DFT results

r2SCAN predicts that an extra Al atom in hydrogenated amorphous silicon carbonitride (SiCN:H) with 21% H (charge +1, Fermi level at mid-gap, mean over cells' lowest sites) (remark: not checked against measurements; the glass is a bond-switching model; the guest binds to a flaw of the glass in some cells; the glass settled further in some cells) has a solution energy with respect to elemental bulk Al of -1.64 eV and a solution energy with a gas-phase Al atom as reference of -5.23 eV.

r2SCAN predicts that a substitutional Mo impurity at the Ti site (MoTi) in AlTiN$_2$ [I4$_1$/amd, tetragonal] (atomically ordered alloy) (remark: not checked against measurements) has a Mo impurity formation energy, referenced to bulk Mo and bulk Ti of 2.97 eV.

HSE06 on r2SCAN geometries predicts that an extra In atom in amorphous SiO2 with one OH group to six Si (charge +1, Fermi level at mid-gap, mean over cells' lowest sites) (remark: not checked against measurements; the glass is a bond-switching model) has a solution energy with a gas-phase In atom as reference of -2.38 eV.

DD-PBE0 on r2SCAN geometries predicts that amorphous Al$_2$O$_3$ with one added Li atom (q = +1 e, Fermi level in mid-gap, arithmetic mean over the global-minimum sites of the cells) (remark: not checked against measurements; a learned potential made the glass) has a solution energy with a gas-phase Li atom as reference of -4.15 eV.

PBEsol on r2SCAN geometries predicts that a Ni interstitial defect ($\mathrm{Ni_{i}}$) in TaTiN$_2$ [I4$_1$/amd, tetragonal] (atomically ordered alloy) (remark: not checked against measurements) has a Ni defect formation energy (reference: elemental bulk Ni) of 5.93 eV.

HSE06 on r2SCAN geometries predicts that interstitial Ir in organosilicate glass (SiCOH) with a CH3/Si ratio of 2/3 (q = -1 e, Fermi level in mid-gap, arithmetic mean over the global-minimum sites of the cells) (remark: not checked against measurements; the glass is a bond-switching model) has a solution energy with a gas-phase Ir atom as reference of -1.61 eV.

PBEsol on r2SCAN geometries gives a substitutional Ta impurity at the Si site (TaSi) in TiSi$_2$ [Fddd, orthorhombic] (remark: not checked against measurements) a Ta impurity formation energy, referenced to bulk Ta and bulk Si of 1.78 eV.

optB86b-vdW on r2SCAN geometries gives a substitutional Ru impurity at the Ta site (RuTa) in Ta$_2$N [P$\bar{3}$1m, trigonal] (remark: not checked against measurements) a Ru impurity formation energy, referenced to bulk Ru and bulk Ta of 2.15 eV.

r2SCAN gives an extra aluminum atom in a borosilicate glass with four B to 15 Si atoms (q = +2 e, Fermi level in mid-gap, arithmetic mean over the global-minimum sites of the cells) (remark: not checked against measurements; the glass is a bond-switching model) a solution energy with respect to elemental bulk Al of 3.27 eV and a solution energy with a gas-phase Al atom as reference of -0.32 eV.

PBEsol on r2SCAN geometries predicts that a substitutional Co impurity at the Ti site (CoTi) in AlTi$_2$N [P6$_3$/mmc, hexagonal] (remark: not checked against measurements) has a Co impurity formation energy, referenced to bulk Co and bulk Ti of 2.66 eV.

optB86b-vdW on r2SCAN geometries gives a substitutional Li impurity at the Ru site (LiRu) in AlRu [Pm$\bar{3}$m, cubic] (remark: not checked against measurements) a Li impurity formation energy, referenced to bulk Li and bulk Ru of 0.52 eV.

rev-vdW-DF2 on r2SCAN+rVV10 geometries predicts that one Cl2 molecule in a-SiCN:H (21 at.% H, Si$_{46}$N$_{32}$C$_{26}$H$_{28}$) (most stable location in one simulation box, center-to-nearest-atom distance in undisturbed glass: 1.57 Å, shortest contact: Cl···N 2.03 Å) (remark: not checked against measurements; the glass is a bond-switching model; for the intact gas, which may also react with the glass; the gas is partly an ion, which semilocal DFT favours) has a solution energy (relative to the free gas, negative if bound) of 1.47 eV.